DFT results

## baddeleyite (ZrO2), defect pair of niobium on the zirconium site and an oxygen vacancy (Nb_Zr–V_O), charge -1, spin 1, on the O site with 4 Zr at a mean 2.21 Å, about C1 symmetry, nucleus: Zr with 6 O at 2.01 to 2.32 Å, 3.3 Å from the atom with the most spin
PBEsol on HSE06 geometries results
remark: not checked against measurements
quadrupole coupling eQVzz/h of ⁹¹Zr: -24.5 MHz

## HfZrO4 (space group Pc), F on O's site next to Y on Zr's site, polar orthorhombic phase, Hf and Zr in alternate (001) planes, charge -1, spin 1/2, on the O site with 1 Hf and 2 Zr at a mean 2.11 Å, about C1 symmetry, nucleus: Zr with 6 O at 2.11 to 2.40 Å and 1 F at 2.19 Å, with the most spin
PBEsol on HSE06 geometries results
remark: not checked against measurements; this charge is never the stable one
quadrupole coupling eQVzz/h of ⁹¹Zr: 21.7 MHz